Calculated properties

Compound & Space group & Case & Theory & Result \\
\hline
HfSnPtSe6 & - & Sb substituting for Sn in a sheet, 1 in 4 & DFT-HSE06 & calculated largest eigenvalue gap in the neighborhood of the Fermi level 0.550 eV; calculated HOMO-LUMO energy gap ΔE$_{HL}$ 0.401 eV; total spin moment per cell 1 μ_B; largest atomic spin magnetic moment 0.114 μ_B \\
monoclinic As$_3$GaIn$_3$P & Cm, monoclinic & (010) facet, 10.5-Å-thick slab & DFT-r2SCAN & valence band maximum below the vacuum level 5.19 eV \\
tetragonal FeIr$_4$Ru$_4$ & I4/mmm, tetragonal & (101) facet, 13.6-Å-thick slab & DFT-PBEsol & specific surface energy 3.51 J/m2 \\
Cu2Hg4Al2TeSe7 & Pm & - & DFT-PBEsol & ΔH$_{mix}$ relative to CuHg$_2$AlTe$_4$ (Pmn21) and CuHg$_2$AlSe$_4$ (Pmn21) 7.815 meV atom⁻¹ \\